DFT-PBEsol gives wurtzite AlN with 4.17% Mg and 2.08% V on the cation sublattice (fully relaxed, one Al45Mg2VN48 SQS, uniform switching through the layered hexagonal (P6_3/mmc) structure) (remark: the same calculation in r2SCAN+rVV10 missed its lab check; real films switch at far lower fields) an intrinsic E_c from the steepest slope of the path (forward) of 24.4 MV/cm and an E_c (intrinsic, max. path slope, backward) of 24.3 MV/cm.

r2SCAN+rVV10 gives Sc-substituted polar orthorhombic ZrO2 with Sc on 6.25% of cation sites and 1.56% of the O sites vacant to compensate it (uniform cation-plane-crossing switching path through Pbcm (oxygen crosses), (111) film, ε_biax = -2%, one quasirandom Zr30Sc2O63 cell) (remark: this method missed its lab check; real films switch at far lower fields) an intrinsic E_c from the steepest slope of the path (forward) of 13.8 MV/cm and an E_c (intrinsic, max. path slope, backward) of 13.1 MV/cm.